Q: What does PET-MAD-S 1.6 (machine-learned potential) give for InGaAl2Sb4 (Pmm2)?
A: The atomic volume is 30.6 Å^3/atom.

Q: What does HSE06 hybrid DFT give for Ca2La2Al3GaSi4 (Cm)?
A: The atomic volume is 22.5 Å^3/atom.

Q: What does HSEsol give for arsenopyrite-type FeAsTe?
A: The computed bandgap energy is 1.65 eV.

Q: What does r2SCAN meta-GGA give for In4GaP2As3 (R3m) (remark: without LO-TO splitting)?
A: The top zone-centre optical mode is 331 cm^-1.